DFT results

[rev-vdW-DF2] bare w-ZnO(10-10), ordered monolayer of the alcohol C4H10O (R-OH → RO* + H*, R = butyl, H* on a surface anion), packing density 3.98 molecules/nm², 2 per supercell (remark: this kind of calculation missed its lab check; protons moved, so the layer isn't quite the equation's product): monolayer thickness (from the uncoated surface's top atom to the molecules', not counting H) = 4.5 Å
[DD-r2SCAN + one-dimensional multiphonon theory with HSE06 coupling] diamond cubic Si (Fd-3m), Pt on Si's site next to interstitial Si, net spin 1 μB at charge +1 and 0 μB at charge 0 (remark: it has rearranged away from the named sites; from an extrapolated curve; near or past the s-wave limit, so it only shows fast capture; such values missed their lab check badly, and real capture can be far faster): direct multiphonon capture cross-section at 300 K (hole capture at charge 0) = 4e-14 cm²